Computed values

[Ir(H2O)6]3+ cation in aqueous media, octahedral coordination, spin singlet
functional: B3LYP-D4/C-PCM with 12 explicit outer waters
average iridium–water bond length: 2.066 Å
mean number of H-bonds donated by the solute to the outer waters: 12
mean number of H-bonds accepted by the solute from the outer waters: 2.7